1. K6 O7 Si2 (P21/c, monoclinic), N_O (site 3 of 4), 1 in 14: SevenNet-l3i5+D3(BJ) (machine-learned potential) substitution energy 5.20 eV
2. Mo1 S3 Te1 Zr1 (P3m1, trigonal), neutral Mo_Zr (site 2 of 2), 36-atom cell, from the pure elements: MACE-MPA-0 (machine-learned potential) (remark: doubtful: it includes the strain energy of another functional's geometry) formation energy 1.64 eV
3. Ni (Fm-3m), (110) surface, 14.7 Å film: GGA-PBEsol magnetic moment 0.64 μB per atom
4. ScInN2 (I41/amd): PET-MAD-S 1.6 (machine-learned potential) elastic constant C44 143.2 GPa
5. LuF3 (lutetium fluoride) (P-3m1, trigonal), (10-10) face, 6.6 Å film: GGA-PBEsol (remark: doubtful) surface energy 0.34 J/m²
6. GeSi4 (Cm), Ga substituting for Ge (site 1 of 2), 25% Ga: mBJ calculated widest gap near the Fermi level 0.789 eV, calculated gap between filled and empty levels 0.000 eV; vs lab value: Si0.8Ge0.2 (alloy, amorphous): optical gap = 1.62 eV (film, hydrogenated (a-Si1-xGex:H), glow discharge)
7. Hf1 Se2 Te2 Ti1 (P3m1, trigonal), Sb_Te (next to 3 Ti), 1 in 8: DFT-LDA density of states within about 0.4 eV of the Fermi level 0.402 states/eV per atom
8. Cd1 Hg1 Te3 Zn1 (100) surface (Imm2, orthorhombic), 6.7 Å film: r²SCAN calculated smallest direct gap 1.457 eV
9. B2 cobalt monosilicide (110) surface, 7.8 Å film: GGA-PBEsol work function 4.92 eV; vs lab value: CoSi (P213): work function = 4.87 eV (polycrystal)
10. LiTi2S4 (Fd-3m), neutral Ti-on-Li antisite, 28-atom cell: GGA-PBE (remark: doubtful) density of states within about 0.4 eV of the Fermi level 0.694 states/eV per atom
11. Si4 V1 W1 (Cmmm, orthorhombic): r²SCAN+rVV10 (remark: doubtful: it includes the strain energy of another functional's geometry) formation energy -0.38 eV per atom
12. CoSi2, (111) film, about 9 Å thick, with V for the outermost Si: GGA-PBEsol mean distance to the nearest neighbour 2.296 Å, height between the outermost atoms 7.624 Å, distance from a replaced site to the nearest atom of the rest of the film 2.304 Å
13. Cd2 Hg6 S1 Se1 Te6 (R3m, rhombohedral): PET-MAD-S 1.6 (machine-learned potential) elastic Debye temperature 133.1 K
14. Cl1 I2 K3 (C2/m, monoclinic), neutral V_I, under +2.4% of biaxial strain in the (11-20) plane (on the ordered crystal's own axes), 24-atom cell, from the pure elements: MACE-MPA-0 (machine-learned potential) (remark: doubtful) formation energy 3.13 eV
15. Hf2 S6 Zr1 (C2/m, monoclinic): TPSS (remark: doubtful: it includes the strain energy of another functional's geometry) formation energy -1.59 eV per atom
16. Al1 Ga2 P2 Sb1 (11-20) surface (P3m1, trigonal), 8.0 Å film: GGA-PBE ionization energy 5.02 eV
17. Hf1 Si4 Ti1 (010) surface (Amm2, orthorhombic), 7.2 Å film: GGA-PBE surface energy 1.92 J/m²
18. Al4PAs3 (Cm), (010) surface, 8.0 Å film: GGA-PBE electron affinity 4.24 eV
19. Co1 Mn1 Sc1 Ta1 (P4mm, tetragonal): SevenNet-0 (machine-learned potential) formation energy -0.27 eV per atom
20. LiNiSSe (P3m1), (11-20) surface, 6.9 Å film: PBE+rVV10L density of states within about 0.2 eV of the Fermi level 0.523 states/eV per atom
21. As1 In3 P2 (P3m1, trigonal): r²SCAN volume 26.6 Å³ per atom
22. Ge1 Ni1 Ru1 Si1 (001) surface (P21, monoclinic), 14.3 Å film: GGA-PBE mean distance to the nearest neighbour 2.386 Å, distance between the film's outermost nuclei 13.45 Å, shortest distance between two atoms 2.291 Å
23. Cu1 Ti1, slab model of the (100) surface, about 8 Å thick, with Ag for the outermost Cu: GGA-PBE density of states within about 0.2 eV of the Fermi level 1.095 states/eV per atom
24. Al3 As4 Ga1 (11-20) surface (R3m, rhombohedral), 8.0 Å film: MACE-MPA-0 (machine-learned potential) surface energy 0.63 J/m²
25. Cd2 Ge1 Li4 O8 Si1 (Pm, monoclinic): GGA-PBEsol mean distance from Ge to its 4 nearest neighbours 1.770 Å, mean distance from Si to its 4 nearest neighbours 1.651 Å
26. Cd1 In1 O4 Sc1 (11-20) surface (R3m, rhombohedral), 3.4 Å film: PBE0+D3(BJ)-ATM ionization energy 7.33 eV
27. Ga1 In1 O3 (R-3, rhombohedral): PBE+D3 calculated smallest direct gap 2.119 eV; vs lab value: Ga1 In1 O3 (β-Ga2O3 type, C2/m): band gap = 3.3 eV (approximate)
28. Nb1 S5 Se3 W3 (Cm, monoclinic), neutral S_Se (next to 3 W), 24-atom cell: PBE+D3(BJ) (remark: doubtful) density of states within about 0.4 eV of the Fermi level 0.254 states/eV per atom
29. Mo2 W3 (100) surface (C2/m, monoclinic), 7.0 Å film: GGA-PBE calculated band gap 0.00 eV
30. antifluorite potassium selenide, neutral V_Se, 24-atom cell, Se-rich: GGA-PBEsol (remark: doubtful: it includes the strain energy of another functional's geometry) formation energy 4.64 eV
31. Al1 Ga1 O3 (0001) surface (R-3, rhombohedral), 17.7 Å film: DFT-LDA (remark: doubtful: it includes the strain energy of another functional's geometry) surface energy 1.31 J/m²
32. Mo (molybdenum), (110) face, 8.9 Å film: GGA-PBE density of states within about 0.2 eV of the Fermi level 0.954 states/eV per atom